Calculated properties

Within LDA, polar o-Hf0.5Zr0.5O2 with 6.25% of the cations replaced by Gd and 1.56% of the O sites left vacant as compensation ((111) film, in-plane biaxial strain +1%, a single quasi-random Hf15Zr15Gd2O63 configuration) (remark: not checked against measurements) is found to have an a lattice parameter of 5.228 Å, a b-axis lattice constant of 5.038 Å and a cell parameter c of 5.065 Å.
the gas-phase dissociative ionization e⁻ + AlMe2(NCO) → AlMe(NCO)⁺ + CH3 + 2 e⁻ was studied in CCSD(T)//ωB97X-D3(BJ) (remark: not checked against measurements), where its thermochemical threshold E_th(0 K) equals 10.42 eV.
Within optB88-vdW//rev-vdW-DF2, atomic Al adsorbed on Al-terminated γ-TiAl(110) (remark: the same calculation in rev-vdW-DF2 missed its lab check) is found to have a formation energy referenced to solid Al of 0.20 eV.
Within B2GP-PLYP-D3(BJ)//ωB97X-D3(BJ), the gas-phase dissociation SnCl4(OH2) → SnCl4 + H2O (remark: not checked against measurements) is found to have a BDE at 0 K of 0.25 eV.
the gas-phase dissociative electron attachment e⁻ + SiHF2I → SiHF2⁻ + I was studied in B2GP-PLYP-D3(BJ)//ωB97X-D3(BJ) (remark: not checked against measurements), where its thermochemical threshold E_th(0 K) equals 1.71 eV.
Within ωB97X-D3(BJ), the gas-phase ligand exchange Ti(CH3)Cl3 + Si2H6 → TiHCl3 + CH3SiH2SiH3 is found to have an entropy of activation at 298 K with respect to the free reactants (singlet channel, 1 bar standard state) of -177.4 J/(mol K) and a zero-point energy correction to the activation enthalpy from separated reactants (singlet pathway) of 12.5 kJ mol⁻¹.
The reaction Si-O + H2O → Si-OH + H-O of one molecule with one Si-O bond in Si4O5N2 (amorphous) (in the transition state, for a 1.61 Å bond chosen as representative, where the Si under attack is bound to 3 O and 1 N and the departing O to 2 Si at 149° to the bond) was studied in r2SCAN+rVV10 (remark: a learned potential made the glass), where its partial-Hessian imaginary frequency (remaining host atoms fixed) equals 131 cm⁻¹, its interatomic distance from the attacked Si center to the leaving-group O equals 1.91 Å, its distance between the attacked Si and the O of the molecule equals 1.81 Å, its distance of the transferred hydrogen atom from the molecule's oxygen atom equals 1.63 Å and its O(leaving)–H(transferred) distance equals 1.01 Å.
A C atom (bonded to N and 2 C, and to Rh of the surface; one of 2 alike) of intact adsorbed benzotriazole on clean Rh(111) (θ = 1.01 nm⁻²) was studied in RPBE ΔSCF on r2SCAN+rVV10 geometries (remark: not checked against measurements), where its core-level C 1s binding-energy shift (relative to C bonded to N and 2 C in gaseous benzotriazole, 1.38, 1.40 and 1.41 Å from its heavy neighbours, after adding the adsorbate-free surface's work function) equals -0.75 eV.
Within r2SCAN + T-matrix and Boltzmann transport, Au on Al's site in wurtzite AlN (P63mc) (charge -2, no free-carrier scattering, averaged over directions) (remark: this method missed its lab check on dopants that give free carriers; the defect's scattering is probably a little low; may not be converged in the phonon mesh; rough, as an atom is too loosely held to be harmonic) is found to have a k_L (300 K, defect conc. 1e17 cm⁻³) of 341 W/(m K), a κ_L at room temperature with 1 × 10¹⁸ defects/cm³ of 326 W/(m K), a lattice thermal conductivity at room temperature for a defect concentration of 1 × 10¹⁹ cm⁻³ of 269 W/(m K), a phonon thermal conductivity at room temperature and a defect density of 1 × 10²⁰ cm⁻³ of 123 W/(m K) and a phononic thermal conductivity at room temperature with 1 × 10²¹ defects per cubic centimetre of 26.0 W/(m K).
H2S adsorbate on a clean Cu2O(111) substrate (molecular adsorption, coverage 0.81 nm⁻²) was studied in RPBE-D3//r2SCAN+rVV10 (remark: not checked against measurements; distant slab atoms move, so it may depend on the cell's size; the surface is metastable, as it has a lower form), where its energy of adsorption, negative when adsorption is favorable equals -1.27 eV.
the gas-phase dissociative electron attachment e⁻ + SiEt2Cl → SiEt2 + Cl⁻ was studied in r2SCAN-D4//ωB97X-D3(BJ) (remark: not checked against measurements), where its thermochemical threshold E_th(0 K) equals 0.55 eV.
Within rev-vdW-DF2, AlEt3 adsorbed on Ru(0001), with a full layer of H in fcc hollows (molecular adsorption, coverage 0.99 nm⁻²) (remark: not checked against measurements; counts from the monomer, though the vapour can be largely dimers) is found to have an energy of adsorption, negative when adsorption is favorable of -0.75 eV.